[r2SCAN+rVV10] ReMoTe₂ in No. 6: current spin polarization (I_maj − I_min)/(I_maj + I_min) = 0.0 %, root mean square Fermi velocity = 4.00 10⁵ m/s, ħω_p (minimum over directions) = 0.26 eV, bulk resistivity times mean free path, ρ0λ = 65.5 10⁻¹⁶ Ω m², (ρλ)_min (best transport axis) = 23.3 10⁻¹⁶ Ω m², ρ × λ (worst-case axis) = 828.9 10⁻¹⁶ Ω m²
[DFT-r2SCAN] SnSr in No. 63: current spin polarization (I_maj − I_min)/(I_maj + I_min) = 0.0 %